## AgBiBr$_{6}$Li$_{2}$ in R3
r²SCAN+D3(BJ) results
static dielectric constant: 13

## Al$_{3}$As$_{2}$GaP$_{2}$ in Amm2, +1.6% uniaxial deformation along [100]
PBEsol results
remark: doubtful
static dielectric constant: 12

## F$_{6}$InNa$_{2}$Tl in R3, strained +1.5% in shear between [0001] and [11$\bar{2}$0]
r2SCAN results
static dielectric constant: 8

## CdMgTe$_{4}$Zn$_{2}$ in Amm2
r²SCAN+D3(BJ) results
static dielectric constant: 10

## ordered Cd$_{0.2}$Zn$_{0.8}$Te in R3m
r2SCAN results
static dielectric constant: 11

## Pb$_{4}$SSe$_{4}$Sr in Immm
PBEsol results
remark: doubtful
static dielectric constant: 80

## lithium tetraselenophosphate in I$\bar{4}$2m
LDA+U results
static dielectric constant: 8

## TlPF6 in R-3
r2SCAN results
static dielectric constant: 9

## GaLi$_{2}$ScTe$_{4}$ in I$\bar{4}$
PBEsol results
static dielectric constant: 10

## InO$_{8}$V$_{2}$Y in I$\bar{4}$
r²SCAN+D3(BJ)-ATM results
static dielectric constant: 18

## LiNbO3-type ZnSnO3 in R3c, +2% biaxial strain in the (11-20) plane
r2SCAN results
static dielectric constant: 17

## CdHgS$_{4}$Zn$_{2}$ in Cm
PBEsol results
remark: doubtful
static dielectric constant: 12

## AsLiSr in P$\bar{6}$m2, cell parameters taken from LiBaAs
PBEsol results
remark: doubtful
static dielectric constant: 33

## cubic aluminium antimonide, (110) biaxial strain, ε = +1.5%
PBEsol results
remark: doubtful
static dielectric constant: 14
expt.: unstrained AlSb (F-43m): static permittivity = 11 (300 K)

## La$_{3}$S$_{3}$SeTe$_{2}$Tl$_{3}$ in Cm
PBEsol results
static dielectric constant: 21

## BaHSI in P63mc
PBEsol results
static dielectric constant: 7

## potassium sulfhydrate in P2$_{1}$/m
PBEsol results
static dielectric constant: 7

## AuCuRb$_{2}$Se$_{2}$ in C2/m, +2% uniaxial deformation along [100]
PBEsol results
static dielectric constant: 9

## calcium hafnium oxide in R$\bar{3}$
r²SCAN+D3(BJ) results
static dielectric constant: 13

## Ba2Ga2TaNbO10 in P-1
PBEsol results
static dielectric constant: 29

## B$_{2}$Ba$_{2}$CaO$_{2}$Se$_{4}$ in P$\bar{1}$
PBEsol results
static dielectric constant: 11

## AgAl$_{2}$CuTe$_{4}$ in I$\bar{4}$
r2SCAN results
static dielectric constant: 10

## BrClH$_{2}$K$_{4}$ in P2/m, P = 2 GPa
PBEsol results
static dielectric constant: 6

## RbKAgNbO4 in I-4
PBEsol results
static dielectric constant: 8